[r²SCAN] monoclinic HfSnO4 in #13, neutral Hf vacancy (V_Hf): total magnetic moment difference (cell with one vacancy minus perfect cell) = 0.00 Bohr magnetons
[HSE06+D3] tetragonal LaBiOS2 in #129: heat of formation = -1.9 eV per atom
[r2SCAN+rVV10] stannite CuZn2InS4 in #121: heat of formation = -0.8 eV per atom
[r²SCAN] monoclinic Ca2NdTaO6 in #7: heat of formation = -3.4 eV per atom
[r²SCAN] Ba2SrV2O8 in R-3m: heat of formation = -3.1 eV per atom
[r2SCAN+rVV10] SrSn3S4 in Pm: volume = 25 Å³ per atom
[r²SCAN] ScMg2Zn in I4/mmm: magnetic moment = 0.0 Bohr magnetons per atom
[HSE] orthorhombic Pr2PtO4 in #64 (remark: 4f levels left out): calculated smallest direct gap = 2.05 eV, calculated band gap in the presence of spin-orbit coupling = 1.89 eV
[r²SCAN] monoclinic Sr17Cu18AuP18 in #5, (311) face: γ_surf = 0.9 J/m²
[RPBE] Cu13Si2 in P-1: energy of oxygen adsorption with the revised Perdew–Burke–Ernzerhof (RPBE) functional = 0.18 eV, DFT-RPBE CO adsorption energy = -0.51 eV, RPBE adsorption energy difference ΔE_O − ΔE_CO = 0.69 eV
[r²SCAN] tetragonal Au9Zn4 in #87: bulk elastic modulus = 140 GPa
[a learned potential, on slabs that it relaxed and DFT didn't] monoclinic CsGaS3 in #14: average surface energy of the equilibrium crystal shape from slabs relaxed with a machine-learned potential rather than DFT = 0.24 J/m², surface area share of the dominant form in the equilibrium morphology (slabs relaxed by ML potential, not DFT) = 52 %, Wulff shape flatness (MLIP-relaxed slabs, no DFT relaxation) = 1.07, equilibrium morphology elongation (slabs optimised with an ML potential, not with DFT) = 3.12, Wulff shape sphericity (MLIP-relaxed slabs, no DFT relaxation) = 0.79